DFT results

## wurtzite GaN (10-10) slab model (space group P63mc, 6 cation layers, no substrate), 2×1 cell, with 5 H2O taken up on each face per 33 Å² cell
LDA on r²SCAN+rVV10 geometries results
remark: not checked against measurements
formation energy from bulk wurtzite (P63mc) and free H2O molecules at 0 K: -367.6 meV per cation

## wurtzite ZnO (10-10) slab model (space group P63mc, 6 cation layers, no substrate), 2×1 cell, with 2 H2O taken up on each face per 34 Å² cell
r²SCAN+rVV10 results
remark: not checked against measurements
formation energy from bulk wurtzite (P63mc) and free H2O molecules at 0 K: -25.0 meV per cation